First-principles data

DFT-r2SCAN predicts that Pd2ZnAl (space group Fm-3m) has a volume of 14.0 Å³/atom.
DFT-r2SCAN predicts that the (11-20) surface of SrNiO2 (space group R-3) (no spin) has an ionization energy of 2.14 eV.
r²SCAN+rVV10 gives the (0001) surface of CsTaWN4 (space group R-3m) a surface energy of 0.19 J/m2.
DFT-r2SCAN gives the (100) surface of YVO4 (space group I41/amd) an ionization energy of 7.57 eV.
DFT-r2SCAN gives BaY2F8 (space group C2/m) a net magnetic moment of 0.00 μB/atom.
DFT-r2SCAN gives ZrVC2 (space group P63/mmc) a volume of 10.9 Å³/atom.
DFT-r2SCAN gives MgV2O6 (space group C2/m) a depth of the self-trapped electron's level of 1.44 eV and an electron self-trapping energy of 0.58 eV.
DFT-r2SCAN predicts that the LiSrCaMg2AlN4 (2 2 -1) surface (space group P2/m) has an ionization energy of 3.13 eV.